Calculated properties

compound & symmetry & case & theory & result \\
\hline
LaNiO3 (lanthanum nickel oxide) & #167 & u: 8.9, double counting: following, kelvin: 600 & PBEsol+DMFT at 600 K with U = 8.9 eV and no U on the anions & share of the density of states projected onto magnetic ions at the poorer gap edge in dynamical mean-field theory (0 if there is no gap or a wide band sets it) 0.0 % \\
Ba2Mn3RuAs4 (barium manganese ruthenium arsenide) & #12 & - & r2SCAN & largest atomic magnetic moment 3.75 μ_B; Js 0.00 T; abs((N_↑ − N_↓)/(N_↑ + N_↓)) at EF 0.0 %; lowest energy among non-FM spin configurations, referenced to FM -125 meV per magnetic atom \\
MgHgO2 (magnesium mercury oxide) & #166 & - & r²SCANh & mean atomic volume 13.2 Å³ per atom \\
CaNi6Be6 intermetallic & #139 & - & r2SCAN & mean atomic volume 10.5 Å³ per atom \\